Formula & Symmetry & System & Theory & Lattice constant a [Å] & Lattice constant c [Å] & Density [g/cm³] & Mean distance to the nearest neighbour [Å] & Shortest distance from N to its first shell of neighbours [Å] & Longest distance from N to its first shell of neighbours [Å] \\
\hline
Sr6CN2Te & P4/mmm & 2 GPa & DFT (PBEsol) & 4.943 & 9.974 & 4.724 & 2.670 & 2.471 & 2.516 \\